Q: What does PBEsol on HSE06 geometries give for cadmium at a substitutional site in diamond cubic silicon (space group Fd-3m, #227) (charge +1, spin 3/2, about Td symmetry, nucleus: Cd with 4 Si at 2.58 Å, part of the defect and with the most spin) (remark: the isotropic part lacks core polarization)?
A: The isotropic ¹¹¹Cd hyperfine coupling a is 55.6 MHz and the axial ¹¹¹Cd hyperfine coupling b (A∥ = a + 2b) is 0.00 MHz.